Computed values

Ir on InP(001) by r2SCAN meta-GGA → interfacial energy σ 0.400 J m⁻²
Cu on InAs(001) by r2SCAN meta-GGA → interfacial energy σ 1.03 J m⁻²